[rMS-RPBEl] CF6Si2Ti6 (P-31m, No. 162) (remark: doubtful: it includes the strain energy of another functional's geometry): ΔE_mix vs. P-3m1 Ti2CF2 and P-3m1 Ti2SiF2 = 110.4 meV per atom